Simulation summary

According to hybrid DFT (HSE06), MnFeS2O8 (C2/m) (remark: doubtful: it includes the strain energy of another functional's geometry) has an energy of mixing ΔE_mix (reference states: MnSO₄ and FeSO₄, both in space group Cmcm) of -0.348 meV/atom.